1. CoPtO₂ delafossite: r2SCAN with spin–orbit coupling (remark: not checked against measurements) ρλ along the a axis at constant λ 15.0 ×10⁻¹⁶ Ω m², c-axis ρ₀λ figure of merit in the constant-mean-free-path approximation 36400 ×10⁻¹⁶ Ω m², product of bulk resistivity and electron mean free path, averaged over current directions, with constant mean free path 22.5 ×10⁻¹⁶ Ω m²
2. intermetallic Ca₂Pt₂Cd in Immm: LAK (remark: not checked against measurements) ρλ along the a axis at constant λ 11.6 ×10⁻¹⁶ Ω m², (ρ₀λ)_b, constant mean free path 13.9 ×10⁻¹⁶ Ω m², c-axis ρ₀λ figure of merit in the constant-mean-free-path approximation 21.8 ×10⁻¹⁶ Ω m², product of bulk resistivity and electron mean free path, averaged over current directions, with constant mean free path 14.7 ×10⁻¹⁶ Ω m²
3. intermetallic CaAg₂ in Imma: r2SCAN with spin–orbit coupling (remark: not checked against measurements) ρλ along the a axis at constant λ 12.2 ×10⁻¹⁶ Ω m², (ρ₀λ)_b, constant mean free path 19.5 ×10⁻¹⁶ Ω m², c-axis ρ₀λ figure of merit in the constant-mean-free-path approximation 16.1 ×10⁻¹⁶ Ω m², product of bulk resistivity and electron mean free path, averaged over current directions, with constant mean free path 15.3 ×10⁻¹⁶ Ω m²
4. intermetallic ScPtGa in Pnma: TASK (remark: not checked against measurements) ρλ along the a axis at constant λ 9.90 ×10⁻¹⁶ Ω m², (ρ₀λ)_b, constant mean free path 14.1 ×10⁻¹⁶ Ω m², c-axis ρ₀λ figure of merit in the constant-mean-free-path approximation 22.6 ×10⁻¹⁶ Ω m², product of bulk resistivity and electron mean free path, averaged over current directions, with constant mean free path 13.9 ×10⁻¹⁶ Ω m²